Simulation summary

Compound & Space group & Case & Method & Remark & Result \\
\hline
FeB-type BTi & - & selenium substituting for boron (Se$_{\mathrm{B}}$), 1 in 16 & r2SCAN+SOC & doubtful: it includes the strain energy of another functional's geometry & energy of substitution 1.36 eV \\
Ga$_{2}$LiSc$_{2}$ & #127 & - & HSE12s & - & cell volume per atom 19.5 A^3/atom \\